[r2SCAN] tetragonal ZrMgSb in P4/nmm: density = 5.644 g/cm³, mean distance to the nearest neighbour = 2.935 Å, lattice constant a = 4.339 Å, lattice constant c = 7.417 Å, mean distance from the Zr site to its 12 nearest neighbours = 3.116 Å
[r2SCAN] rhombohedral TlGa5InSb7 in R3m: density = 5.830 g/cm³, mean distance to the nearest neighbour = 2.693 Å, lattice constant a = 4.436 Å, lattice constant c = 76.22 Å, mean distance from the Tl site to its 4 nearest neighbours = 2.828 Å
[r2SCAN] monoclinic InB3N4 in Pm: density = 4.853 g/cm³, mean distance to the nearest neighbour = 1.561 Å, lattice constant a = 4.560 Å, lattice constant b = 2.653 Å, lattice constant c = 5.791 Å, β of the conventional cell = 96.86 °
[r2SCAN] rhombohedral BaB2SiO6 in R-3: density = 4.263 g/cm³, mean distance to the nearest neighbour = 1.551 Å, lattice constant a = 4.766 Å, lattice constant c = 16.82 Å, mean distance from the Ba site to its 6 nearest neighbours = 2.718 Å
[r2SCAN] monoclinic LuYGe2O7 in C2: density = 5.706 g/cm³, mean distance to the nearest neighbour = 1.833 Å, lattice constant a = 6.940 Å, lattice constant b = 9.047 Å, lattice constant c = 4.941 Å, β of the conventional cell = 102.1 °
[r2SCAN] tetragonal MoVNb2 in P4/mmm: density = 8.532 g/cm³, mean distance to the nearest neighbour = 2.758 Å, lattice constant a = 3.189 Å, lattice constant c = 6.368 Å, mean distance from the V site to its 8 nearest neighbours = 2.755 Å
[r2SCAN] orthorhombic ordered Ga0.2Sc0.8N in Imm2: density = 3.841 g/cm³, mean distance to the nearest neighbour = 2.051 Å, lattice constant a = 3.390 Å, lattice constant b = 17.03 Å, lattice constant c = 4.787 Å, mean distance from the Sc site to its 4 nearest neighbours = 2.099 Å
[PBEsol] orthorhombic CoNb2 in Fmmm: density = 9.013 g/cm³, mean distance to the nearest neighbour = 2.534 Å, lattice constant a = 3.601 Å, lattice constant b = 4.207 Å, lattice constant c = 11.91 Å, mean distance from the Co site to its 12 nearest neighbours = 2.687 Å
[HSE06] tetragonal AgScOSe in P4/nmm: density = 6.179 g/cm³, mean distance to the nearest neighbour = 2.424 Å, lattice constant a = 3.786 Å, lattice constant c = 9.291 Å, mean distance from the Sc site to its 4 nearest neighbours = 2.120 Å
[r2SCAN] tetragonal AgPd2Sc in P4/mmm: density = 9.347 g/cm³, mean distance to the nearest neighbour = 2.808 Å, lattice constant a = 4.135 Å, lattice constant c = 3.800 Å, mean distance from the Ag site to its 12 nearest neighbours = 2.846 Å
[HSE06] tetragonal YLiSe2 in P4/mmm: density = 4.611 g/cm³, mean distance to the nearest neighbour = 2.762 Å, lattice constant a = 4.068 Å, lattice constant c = 5.524 Å, mean distance from the Se site to its 6 nearest neighbours = 2.838 Å
[r2SCAN] tetragonal TiZrGe in I4/mmm: density = 6.477 g/cm³, mean distance to the nearest neighbour = 2.737 Å, lattice constant a = 3.812 Å, lattice constant c = 14.94 Å, shortest distance from Ti to another atom = 2.696 Å
[r2SCAN] monoclinic AlBi2Ca2BO8 in Cm: density = 5.601 g/cm³, mean distance to the nearest neighbour = 1.779 Å, lattice constant a = 10.18 Å, lattice constant b = 5.284 Å, lattice constant c = 8.033 Å, β of the conventional cell = 114.4 °
[PBEsol] hexagonal SnAlLa in P-6m2: density = 6.125 g/cm³, mean distance to the nearest neighbour = 2.891 Å, lattice constant a = 4.572 Å, lattice constant c = 4.262 Å, mean distance from the Sn site to its 3 nearest neighbours = 2.640 Å
[r²SCAN+D3(BJ)] monoclinic SbAsTe3 in Cm: density = 6.135 g/cm³, mean distance to the nearest neighbour = 2.806 Å, lattice constant a = 14.82 Å, lattice constant b = 4.137 Å, lattice constant c = 10.28 Å, β of the conventional cell = 95.28 °
[r2SCAN] tetragonal Ga3PAs2 in I4/mmm: density = 5.939 g/cm³, mean distance to the nearest neighbour = 2.582 Å, lattice constant a = 3.718 Å, lattice constant c = 15.78 Å, mean distance from the Ga site to its 6 nearest neighbours = 2.630 Å
[r2SCAN] tetragonal Zn6CoSr in P4/mmm: density = 6.164 g/cm³, mean distance to the nearest neighbour = 2.603 Å, lattice constant a = 4.255 Å, lattice constant c = 8.018 Å, mean distance from the Zn site to its first shell of neighbours = 2.708 Å
[r2SCAN] tetragonal RhZrTa4 in P4/mmm: density = 14.13 g/cm³, mean distance to the nearest neighbour = 2.831 Å, lattice constant a = 3.269 Å, lattice constant c = 10.09 Å, mean distance from the Ta site to its first shell of neighbours = 2.991 Å
[HSE06] Fr2Mn2BrCl5 in Amm2 (remark: not the ground state): density = 4.225 g/cm³, mean distance to the nearest neighbour = 2.807 Å, lattice constant a = 6.383 Å, lattice constant b = 7.609 Å, lattice constant c = 13.16 Å, mean distance from Cl to its 2 nearest neighbours = 2.545 Å
[r2SCAN] hexagonal SnInAg6 in P-6m2: density = 9.830 g/cm³, mean distance to the nearest neighbour = 2.942 Å, lattice constant a = 5.996 Å, lattice constant c = 4.779 Å, mean distance from the Ag site to its 12 nearest neighbours = 2.971 Å
[r2SCAN] tetragonal Au3Hf in I4/mmm: density = 17.71 g/cm³, mean distance to the nearest neighbour = 2.898 Å, lattice constant a = 4.320 Å, lattice constant c = 7.730 Å, mean distance from the Hf site to its 12 nearest neighbours = 2.951 Å
[r2SCAN] SrAuO2 in P4/mmm: density = 8.663 g/cm³, mean distance to the nearest neighbour = 2.265 Å, lattice constant a = 4.232 Å, lattice constant c = 3.388 Å, mean distance from the Au site to its 4 nearest neighbours = 2.116 Å
[HSE06] trigonal SnK2Cl6 in P-3m1: density = 2.446 g/cm³, mean distance to the nearest neighbour = 2.638 Å, lattice constant a = 7.105 Å, lattice constant c = 6.359 Å, mean distance from K to its 15 nearest neighbours = 3.806 Å [experiment: SnK2Cl6 (cubic, Fm-3m): density 2.71 g/cm³]
[r2SCAN] hexagonal TaNaO2 in P63/mmc: density = 9.048 g/cm³, mean distance to the nearest neighbour = 2.189 Å, lattice constant a = 2.941 Å, lattice constant c = 11.56 Å, mean distance from the Na site to its 6 nearest neighbours = 2.317 Å
[r2SCAN] ZrAg2In4 in P4/mmm: density = 8.257 g/cm³, mean distance to the nearest neighbour = 2.889 Å, lattice constant a = 4.672 Å, lattice constant c = 7.059 Å, mean distance from the Zr site to its 14 nearest neighbours = 3.179 Å
[r2SCAN] W2Nb2CN in P3m1: density = 12.23 g/cm³, mean distance to the nearest neighbour = 2.141 Å, lattice constant a = 3.100 Å, lattice constant c = 9.457 Å, mean distance from the W site to its 3 nearest neighbours = 2.128 Å
[HSE06] monoclinic TiLa2PbO6 in P21/c: density = 7.149 g/cm³, mean distance to the nearest neighbour = 2.097 Å, lattice constant a = 5.689 Å, lattice constant b = 6.133 Å, lattice constant c = 10.08 Å, β of the conventional cell = 123.8 °
[r2SCAN] hexagonal Pb2GaFe3 in P6/mmm: density = 9.709 g/cm³, mean distance to the nearest neighbour = 2.674 Å, lattice constant a = 5.222 Å, lattice constant c = 4.720 Å, mean distance from the Pb site to its 9 nearest neighbours = 2.872 Å
[HSE06] rhombohedral BaGeF6 in R-3m: density = 4.777 g/cm³, mean distance to the nearest neighbour = 1.930 Å, lattice constant a = 7.380 Å, lattice constant c = 7.162 Å, mean distance from the Ge site to its 6 nearest neighbours = 1.803 Å [experiment: density 4.56 g/cm³, a = 7.3, c = 7.11 Å (BaSiF6 type)]
[r²SCAN+rVV10] trigonal NbHf3S8 in P-3m1: density = 5.679 g/cm³, mean distance to the nearest neighbour = 2.508 Å, lattice constant a = 7.131 Å, lattice constant c = 5.875 Å, mean distance from the Hf site to its 6 nearest neighbours = 2.536 Å
[r2SCAN] Sr2Ca4TeSeS4 in C2: density = 3.481 g/cm³, mean distance to the nearest neighbour = 2.913 Å, lattice constant a = 7.324 Å, lattice constant b = 12.68 Å, lattice constant c = 7.319 Å, β of the conventional cell = 109.7 °
[r2SCAN] L21 AlCo2Ta, -2.25% biaxial strain in the (001) plane: density = 10.66 g/cm³, mean distance to the nearest neighbour = 2.546 Å, shortest distance from Ta to its first shell of neighbours = 2.546 Å, longest distance from Ta to its first shell of neighbours = 2.546 Å, strain normal to the (001) plane = 2.304 %